DFT results

Compound  Space group  Theory  Result
CaYPtCu  Amm2, no. 38  DFT (r2SCAN)  Pt–Cu nearest-neighbor distance 2.62 Å; Y–Pt nearest-neighbor distance 2.96 Å; Ca–Cu nearest-neighbor distance 3.00 Å
Tm3Ru2Ge3  Cmcm, no. 63  DFT (r2SCAN)  Ru–Ge nearest-neighbor distance 2.42 Å; Tm–Ge nearest-neighbor distance 2.90 Å
TiCoNiIn  F-43m, no. 216  DFT (r2SCAN)  Co–In nearest-neighbor distance 2.64 Å; Ti–Co nearest-neighbor distance 2.64 Å; Ti–Ni nearest-neighbor distance 2.64 Å
Ca2AgRuO6  R3, no. 146  DFT (r2SCAN)  Ru–O nearest-neighbor distance 1.88 Å; Ag–O nearest-neighbor distance 2.15 Å; Ca–O nearest-neighbor distance 2.27 Å
SrAgBeF5  Cmcm, no. 63  DFT (r2SCAN)  Be–F nearest-neighbor distance 1.55 Å; Ag–F nearest-neighbor distance 2.20 Å; Sr–F nearest-neighbor distance 2.39 Å
NdAuIn  P-62m  DFT (r2SCAN)  Au–In nearest-neighbor distance 2.86 Å; Nd–Au nearest-neighbor distance 3.14 Å
BaMgPdZn2  Imm2, no. 44  DFT (r2SCAN)  Mg–Pd nearest-neighbor distance 2.68 Å; Pd–Zn nearest-neighbor distance 2.69 Å; Ba–Pd nearest-neighbor distance 3.37 Å
NH4Mg(HSO4)(SO4)·2H2O  P-1, no. 2  r2SCAN+rVV10  H–O nearest-neighbor distance 0.97 Å; N–H nearest-neighbor distance 1.02 Å; S–O nearest-neighbor distance 1.45 Å; Mg–O nearest-neighbor distance 2.04 Å
ordered Ta0.8Nb0.2Mo  P4/mmm, no. 123  DFT (r2SCAN)  Nb–Mo nearest-neighbor distance 2.78 Å; Ta–Mo nearest-neighbor distance 2.78 Å
Tl2Ag2UTe4  C2/m  r2SCAN+rVV10  Ag–Te nearest-neighbor distance 2.79 Å; U–Te nearest-neighbor distance 3.07 Å; Tl–Te nearest-neighbor distance 3.41 Å
C18H14N4O6Zn  P-1, no. 2  r2SCAN+rVV10  O–H nearest-neighbor distance 0.99 Å; C–H nearest-neighbor distance 1.08 Å; C–O nearest-neighbor distance 1.26 Å; O–N nearest-neighbor distance 1.27 Å; C–N nearest-neighbor distance 1.32 Å; nearest-neighbour C–C distance 1.37 Å
Zr4IrAu  P4/mmm  DFT (r2SCAN)  Zr–Ir nearest-neighbor distance 2.85 Å; Zr–Au nearest-neighbor distance 2.99 Å
HfMnPd14  P4/mmm, no. 123  DFT (r2SCAN)  Hf–Pd nearest-neighbor distance 2.76 Å; Mn–Pd nearest-neighbor distance 2.76 Å; nearest-neighbour Pd–Pd distance 2.76 Å
La5ScAg4  P4/mmm, no. 123  DFT (r2SCAN)  La–Ag nearest-neighbor distance 3.25 Å; La–Sc nearest-neighbor distance 3.46 Å
LaGe  Pnma, no. 62  DFT (r2SCAN)  nearest-neighbour Ge–Ge distance 2.68 Å; La–Ge nearest-neighbor distance 3.18 Å
Ba5Sr7  Pmm2, no. 25  DFT (r2SCAN)  nearest-neighbour Ba–Ba distance 4.31 Å; nearest-neighbour Sr–Sr distance 4.33 Å
La9Ga4  I4/m, no. 87  DFT (r2SCAN)  La–Ga nearest-neighbor distance 3.09 Å
FeGeO3  C2/c  r2SCAN+U  Ge–O nearest-neighbor distance 1.73 Å; Fe–O nearest-neighbor distance 2.07 Å
Ba3Zn11  Immm, no. 71  DFT (r2SCAN)  nearest-neighbour Zn–Zn distance 2.52 Å; Ba–Zn nearest-neighbor distance 3.20 Å
Sc6CuAg5  Immm, no. 71  DFT (r2SCAN)  Sc–Cu nearest-neighbor distance 2.86 Å; Sc–Ag nearest-neighbor distance 2.90 Å
Ba2MgBiSb  Cmc2_1, no. 36  r2SCAN+rVV10  Mg–Bi nearest-neighbor distance 2.95 Å; Mg–Sb nearest-neighbor distance 3.01 Å; Ba–Bi nearest-neighbor distance 3.43 Å
LaNi2O4  C2/c, no. 15  r2SCAN+U  Ni–O nearest-neighbor distance 1.81 Å; La–O nearest-neighbor distance 2.40 Å
PbCdNiF6  P-31c  r2SCAN+U  Ni–F nearest-neighbor distance 2.01 Å; Cd–F nearest-neighbor distance 2.23 Å; Pb–F nearest-neighbor distance 2.47 Å
CaPdAuGa2  I-4m2, no. 119  DFT (r2SCAN)  nearest-neighbour Ga–Ga distance 2.52 Å; Au–Ga nearest-neighbor distance 2.54 Å; Pd–Ga nearest-neighbor distance 2.54 Å; Ca–Pd nearest-neighbor distance 3.34 Å